First-principles data

crystal  space group  case  functional  result  expt.
CuInSnS4  Imma  temperature: 300  Boltzmann equation in the hybrid HSE06  orientation-averaged phonon thermal conductivity at 300 K calculated with the HSE06 hybrid functional 2.55 W/(m K); κL along the lowest-κ direction at 300 K (HSE06, BTE) 2.04 W/(m K); κL,max/κL,min at 300 K (HSE06, BTE) 1.47; mean relative phonon linewidth at 300 K (HSE06) 3.7 %; relative weight of the Wigner coherence term in κ_lat at 300 K (BTE with the HSE06 hybrid functional) 9.70 %  -
monoclinic Li₂Sn₂Se₃  #15  temperature: 300  Boltzmann equation in the hybrid HSE06  orientation-averaged phonon thermal conductivity at 300 K calculated with the HSE06 hybrid functional 0.854 W/(m K); κL along the lowest-κ direction at 300 K (HSE06, BTE) 0.70 W/(m K); κL,max/κL,min at 300 K (HSE06, BTE) 1.47; average phonon linewidth-to-frequency ratio at 300 K from the Boltzmann transport equation with HSE06 5.55 %; relative weight of the Wigner coherence term in κ_lat at 300 K (BTE with the HSE06 hybrid functional) 20.53 %  -
tetragonal ordered CuGa₀.₅Al₀.₅S₂  #82  temperature: 300  Boltzmann equation in the hybrid HSE06  orientation-averaged phonon thermal conductivity at 300 K calculated with the HSE06 hybrid functional 6.86 W/(m K); κL along the lowest-κ direction at 300 K (HSE06, BTE) 6.74 W/(m K); κL,max/κL,min at 300 K (HSE06, BTE) 1.05; average phonon linewidth-to-frequency ratio at 300 K from the Boltzmann transport equation with HSE06 2.68 %; relative weight of the Wigner coherence term in κ_lat at 300 K (BTE with the HSE06 hybrid functional) 1.67 %  -
adelite (CaMg(AsO₄)(OH))  -  temperature: 300  Boltzmann equation in the hybrid HSE06  orientation-averaged phonon thermal conductivity at 300 K calculated with the HSE06 hybrid functional 2.59 W/(m K); κL along the lowest-κ direction at 300 K (HSE06, BTE) 2.29 W/(m K); κL,max/κL,min at 300 K (HSE06, BTE) 1.24; average phonon linewidth-to-frequency ratio at 300 K from the Boltzmann transport equation with HSE06 2.78 %; relative weight of the Wigner coherence term in κ_lat at 300 K (BTE with the HSE06 hybrid functional) 20.69 %  -
MgO (magnesium oxide)  -  temperature: 300  Boltzmann equation in the hybrid HSE06  orientation-averaged phonon thermal conductivity at 300 K calculated with the HSE06 hybrid functional 54.2 W/(m K); κL along the lowest-κ direction at 300 K (HSE06, BTE) 54.22 W/(m K); κL,max/κL,min at 300 K (HSE06, BTE) 1.00; average phonon linewidth-to-frequency ratio at 300 K from the Boltzmann transport equation with HSE06 0.80 %; relative weight of the Wigner coherence term in κ_lat at 300 K (BTE with the HSE06 hybrid functional) 0.44 %  thermal conductivity 38 W/(m K) (polycrystal, 311 K, spectroscopically pure)
Ho2SeS2  Fddd  temperature: 300  Boltzmann equation in the hybrid HSE06  orientation-averaged phonon thermal conductivity at 300 K calculated with the HSE06 hybrid functional 3.07 W/(m K); κL along the lowest-κ direction at 300 K (HSE06, BTE) 2.94 W/(m K); κL,max/κL,min at 300 K (HSE06, BTE) 1.10; average phonon linewidth-to-frequency ratio at 300 K from the Boltzmann transport equation with HSE06 1.49 %; relative weight of the Wigner coherence term in κ_lat at 300 K (BTE with the HSE06 hybrid functional) 5.82 %  -
tetragonal ZnBeTe₂  #122  temperature: 300  Boltzmann equation in the hybrid HSE06  orientation-averaged phonon thermal conductivity at 300 K calculated with the HSE06 hybrid functional 16.1 W/(m K); κL along the lowest-κ direction at 300 K (HSE06, BTE) 15.44 W/(m K); κL,max/κL,min at 300 K (HSE06, BTE) 1.07; average phonon linewidth-to-frequency ratio at 300 K from the Boltzmann transport equation with HSE06 0.50 %; relative weight of the Wigner coherence term in κ_lat at 300 K (BTE with the HSE06 hybrid functional) 1.00 %  -
chalcopyrite copper aluminum disulfide  -  temperature: 300  Boltzmann equation in the hybrid HSE06  orientation-averaged phonon thermal conductivity at 300 K calculated with the HSE06 hybrid functional 6.06 W/(m K); κL along the lowest-κ direction at 300 K (HSE06, BTE) 6.03 W/(m K); κL,max/κL,min at 300 K (HSE06, BTE) 1.02; average phonon linewidth-to-frequency ratio at 300 K from the Boltzmann transport equation with HSE06 2.58 %; relative weight of the Wigner coherence term in κ_lat at 300 K (BTE with the HSE06 hybrid functional) 2.22 %  -